Computed values

Formula	Space group	Case	Functional	Remark	Result
ordered W₀.₈Mo₀.₂N	P-6m2	+2% biaxial strain in the (0001) plane, other dimensions held	SevenNet-0 (machine-learned potential)	-	energy difference ΔE with respect to the unstrained lattice 21.64 meV/atom; mean in-plane stress (negative in compression) 15.86 GPa
Co5Ag6Cu	P3m1	-3.6% biaxial strain in the (10-10) plane, other dimensions held	MACE-MPA-0 (machine-learned potential)	-	energy difference ΔE with respect to the unstrained lattice 35.10 meV/atom; mean in-plane stress (negative in compression) -11.77 GPa
barium lead tin oxide Ba₂PbSn₃O₉	P4/mmm	+2.4% shear strain between [100] and [001]	DFT (PBE)	-	energy difference ΔE with respect to the unstrained lattice 2.162 meV/atom; τ_shear 1.996 GPa
ordered Hf₀.₇₅Zr₀.₂₅	Pmm2	+2.4% biaxial strain in the (010) plane	PET-OMat-S (machine-learned potential)	-	energy difference ΔE with respect to the unstrained lattice 15.35 meV/atom; mean in-plane stress (negative in compression) 4.397 GPa
rhombohedral aluminum carbide	-	+2% uniaxial strain along [0001]	DFT (PBEsol)	-	energy difference ΔE with respect to the unstrained lattice 4.886 meV/atom; uniaxial stress σ (positive in tension) 6.736 GPa
copper bismuth antimonide Cu₂BiSb	P-6m2	-1% biaxial strain in the (0001) plane	PET-OMAD-S (machine-learned potential)	-	energy difference ΔE with respect to the unstrained lattice 1.618 meV/atom; mean in-plane stress (negative in compression) -1.310 GPa
Fe2CoNi3B6	Amm2	-2.25% biaxial strain in the (010) plane	SevenNet-l3i5 (machine-learned potential)	-	energy difference ΔE with respect to the unstrained lattice 9.483 meV/atom; mean in-plane stress (negative in compression) -8.767 GPa
Li₃Fe₃TeO₈	R-3m	+1.6% uniaxial strain along [0001], other dimensions held	CHGNet 0.3.0 (machine-learned potential)	-	energy difference ΔE with respect to the unstrained lattice 0.621 meV/atom; uniaxial stress σ (positive in tension) 1.190 GPa
Hf₂Nb₃ intermetallic	Fmmm	-0.75% biaxial strain in the (100) plane	PET-OMat-S (machine-learned potential)	-	energy difference ΔE with respect to the unstrained lattice 0.656 meV/atom; mean in-plane stress (negative in compression) -0.731 GPa
potassium tantalum niobium oxide K₃TaNb₂O₉	Amm2	+4.5% biaxial strain in the (100) plane	MACE-MPA-0 (machine-learned potential)	-	energy difference ΔE with respect to the unstrained lattice 19.14 meV/atom; mean in-plane stress (negative in compression) 3.986 GPa
ordered In₀.₅Al₀.₅Sb	Pmn2₁	+0.75% biaxial strain in the (100) plane	SevenNet-l3i5 (machine-learned potential)	-	energy difference ΔE with respect to the unstrained lattice 0.750 meV/atom; mean in-plane stress (negative in compression) 0.484 GPa
ordered W₀.₅Mo₀.₅Te₂	-	two-dimensional (2D) nanosheet, +2% biaxial strain in its plane	SevenNet-l3i5 (machine-learned potential)	-	energy difference ΔE with respect to the unstrained lattice 6.522 meV/atom; average in-plane stress (tensile positive) 1.312 N/m
GeSiS4	I-4	+3.6% uniaxial strain along [110], other dimensions held	MACE-MPA-0+D3(BJ) (machine-learned potential)	-	energy difference ΔE with respect to the unstrained lattice 3.599 meV/atom; uniaxial stress σ (positive in tension) 1.335 GPa
TaZn₂ intermetallic	Fd-3m	+0.5% uniaxial strain along [111]	LDA (VWN)	doubtful: it includes the strain energy of another functional's geometry	energy difference ΔE with respect to the unstrained lattice 2.860 meV/atom
ordered KTa₀.₅Nb₀.₅O₃	Fm-3m	-1.6% biaxial strain in the (001) plane	DFT (PBE)	-	energy difference ΔE with respect to the unstrained lattice 10.00 meV/atom; mean in-plane stress (negative in compression) -7.788 GPa
AgCuAl intermetallic	C2/m	+3% biaxial strain in the (001) plane	PET-OMAD-S (machine-learned potential)	-	energy difference ΔE with respect to the unstrained lattice 2.933 meV/atom; mean in-plane stress (negative in compression) 0.199 GPa
Mg₄Ni₃ intermetallic	C2/m	-4.5% biaxial strain in the (001) plane	MACE-MPA-0 (machine-learned potential)	-	energy difference ΔE with respect to the unstrained lattice 8.252 meV/atom; mean in-plane stress (negative in compression) -1.030 GPa
SrAu₂ intermetallic	P6/mmm	-1.5% biaxial strain in the (0001) plane, other dimensions held	PET-OMAD-S (machine-learned potential)	-	energy difference ΔE with respect to the unstrained lattice 7.346 meV/atom; mean in-plane stress (negative in compression) -3.356 GPa
wurtzite magnesium telluride	-	-0.5% biaxial strain in the (0001) plane	PET-OMat-S (machine-learned potential)	-	energy difference ΔE with respect to the unstrained lattice 0.335 meV/atom; mean in-plane stress (negative in compression) -0.312 GPa
tungsten molybdenum silicide W₂MoSi₆	C222	-0.8% biaxial strain in the (100) plane	DFT (PBEsol)	-	energy difference ΔE with respect to the unstrained lattice 2.969 meV/atom; mean in-plane stress (negative in compression) -4.434 GPa
ordered Zr₀.₅Ti₀.₅O₂	Cmmm	-0.5% biaxial strain in the (001) plane	PET-OMAD-S (machine-learned potential)	-	energy difference ΔE with respect to the unstrained lattice 0.648 meV/atom; mean in-plane stress (negative in compression) -1.789 GPa
2H-WSe2	P63/mmc	-1.2% uniaxial strain along [0001]	GFN1-xTB (tight binding)	-	energy difference ΔE with respect to the unstrained lattice 0.681 meV/atom; uniaxial stress σ (positive in tension) -1.036 GPa
WMoO6	Amm2	+3% uniaxial strain along [010], other dimensions held	DFT-LDA	-	energy difference ΔE with respect to the unstrained lattice 8.461 meV/atom; uniaxial stress σ (positive in tension) 6.281 GPa
cadmium manganese selenide CdMnSe₂	Pm	+3% biaxial strain in the (100) plane	PET-OMat-S (machine-learned potential)	-	energy difference ΔE with respect to the unstrained lattice 11.58 meV/atom; mean in-plane stress (negative in compression) 2.218 GPa